Calculated properties

Compound, Space group, Case, Theory, Remark, Isotropic ⁶⁷Zn hyperfine coupling a [MHz], Axial ⁶⁷Zn hyperfine coupling b (A∥ = a + 2b) [MHz]
InGaZnO4, P2/m, "S on O's site, Ga and Zn ordered in rows, charge +1, spin 1/2, on the O site with 2 Ga and 2 Zn at a mean 2.03 Å, about Cs symmetry, nucleus: Zn with 4 O at 1.91 to 2.02 Å and 1 S at 2.46 Å, 2.46 Å from the atom with the most spin", DD-PBE0 on HSE06 geometries, this charge is never the stable one; the isotropic part lacks core polarization, -32.6, 5.68
zinc(II) oxide, -, "C(O) center, charge +1, spin 3/2, about C3v symmetry, nucleus: Zn with 4 O at 1.96 to 1.98 Å, 3.8 Å from the atom with the most spin, mean of 3 alike", DD-PBE0 on HSE06 geometries, this charge is never the stable one; the isotropic part lacks core polarization, -0.73, 0.06